Compound; Space group; System; Method; Remark; Result
Ti₂MoWC₂; P3m1, #156; superlattice with a 1 + 1 repeat; DFT (PBEsol); -; "calculated density 8.984 g cm⁻³; mean NN distance 2.103 Å; cell length a 2.985 Å; unit cell dimension c 9.572 Å; average distance from Mo to its 3 nearest neighbors 2.108 Å; average distance from W to its 3 nearest neighbors 2.117 Å"
In₂IBr; C2/m, #12; superlattice with a 2 + 2 repeat; DFT (PBEsol); -; effective mass of electrons 0.19 m_e
LaScTaNbO₈; Cm, #8; superlattice with a 1 + 1 repeat; DFT (PBEsol); doubtful; reciprocal of the direction-averaged inverse hole effective mass 5.166 m_e
CdMnO₂; P3m1, #156; -; DFT-LDA; not the ground state; volume 13.8 Å³/atom
Hf₂PdZn; P4/mmm, #123; -; MACE-MPA-0 (machine-learned potential); -; volume 18.2 Å³/atom
Tl₂O (dithallium oxide); -; sheet, double layer, interlayer rotation 180°, Tl–Tl eclipsed across the interface; HSE06@PBE; -; IP 5.10 eV
Li₂TaSbS₆; R3, #146; superlattice with a 1 + 1 repeat; DFT (PBE); doubtful: the gap is so narrow that the bands may be crossed or inverted; calculated band-gap energy 0.13 eV
ZrWGe2Si2; Amm2; -; DFT (r2SCAN); -; volume 15.6 Å³/atom
CoNiGe₄; R3̄m, #166; -; DFT-LDA; -; volume 14.3 Å³/atom
ScInN2; P3m1; 3 + 3 superlattice; DFT (PBEsol); -; formation energy per atom -0.90 eV atom⁻¹
BiSbTe₃; -; sheet, double layer, interlayer rotation 180°, Te–Te eclipsed across the interface; DFT-LDA; -; calculated minimum direct band gap 0.772 eV
Ca₃La₃Pb₂; R3̄m, #166; superlattice with a 2 + 2 repeat; PET-MAD-S 1.6 (machine-learned potential); -; volume 32.9 Å³/atom
HfTi; P3̄m1, #164; superlattice with a 2 + 2 repeat; DFT (PBEsol); -; volume 19.2 Å³/atom
TiGeSi; F222; -; revPBE; -; volume 15.5 Å³/atom
SbAsSSeI₂; Pm, #6; superlattice with a 1 + 1 repeat; PBE+D3(BJ); -; reciprocal of the direction-averaged inverse hole effective mass 1.000 m_e
ZrSSe; -; sheet; optB88-vdW; -; calculated band-gap energy 0.64 eV
WSe₂ (tungsten(IV) selenide); -; sheet, parallel bilayer, Se-on-Se stacking; r²SCAN+rVV10; -; CBM depth below vacuum 3.72 eV
PtTeSe; P3m1, #156; -; DFT (PBEsol); -; "calculated density 10.18 g cm⁻³; mean NN distance 2.599 Å; cell length a 3.915 Å; unit cell dimension c 4.934 Å; average distance from Pt to its 6 nearest neighbors 2.611 Å"
MoTe₂ (molybdenum(IV) telluride); -; sheet; HSE06@PBE; -; calculated band-gap energy 1.51 eV
HfSTe; -; sheet, 2L, parallel, top-layer Te over bottom-layer Hf; PBE+D3(BJ); -; "cell length a 3.751 Å; mean NN distance 2.653 Å; distance between the outermost atomic planes 9.602 Å; interlayer separation d (center to center) 6.372 Å"
Ga3PAsSb; Imm2; -; DFT (PBEsol); doubtful: the gap is so narrow that the bands may be inverted; reciprocal of the direction-averaged inverse hole effective mass 0.065 m_e
KTlPb₂I₆; C2/m, #12; superlattice with a 2 + 2 repeat; DFT-LDA; doubtful: it includes the strain energy of another functional's geometry; formation energy per atom -1.06 eV atom⁻¹
GaAlAsSb; R3m; -; PET-OMAD-S (machine-learned potential); -; formation energy per atom -0.23 eV atom⁻¹
Hf₂N₂IBr; -; sheet, bilayer, 180° twist, I on top of Hf; PBE+D3(BJ); doubtful; IP 5.34 eV
CoRhNi₂Cu₂; Pmm2, #25; superlattice with a 1 + 1 repeat; DFT-LDA; -; "D(E) averaged from about 0.4 eV below to about 0.4 eV above E_F 1.264 states/eV per atom; electron spin polarization in an energy window around E_F -44.64 %; maximum site-projected spin moment 1.641 Bohr magnetons"
Co₂Ni₂SiGe₃; P1, #1; superlattice with a 2 + 2 repeat; DFT (PBE); -; volume 13.1 Å³/atom
Sn₃Si; P4̄m2, #115; -; DFT (PBEsol); -; volume 30.7 Å³/atom
InS (indium(II) sulfide); -; sheet, 2L, parallel, top-layer S over bottom-layer In; PBE+D3(BJ); -; "cell length a 3.870 Å; mean NN distance 2.532 Å; distance between the outermost atomic planes 13.23 Å; interlayer separation d (center to center) 8.051 Å"
TaNbO₄F₂; P4/mmm, #123; superlattice with a 1 + 1 repeat; SevenNet-l3i5 (machine-learned potential); -; B_0 171 GPa
WMoS₄; P6̄m2, #187; -; PBE+D3(BJ); -; effective mass of electrons 0.55 m_e
Co2Zn2O2TeSe; P3m1; 1 + 1 superlattice; LAK; doubtful: the average over energy may be far from the value at the Fermi level itself, and can even change the other way; D(E) averaged from about 0.4 eV below to about 0.4 eV above E_F 0.297 states/eV per atom
ZrTiGe₂; Amm2, #38; -; DFT (PBE); -; volume 17.8 Å³/atom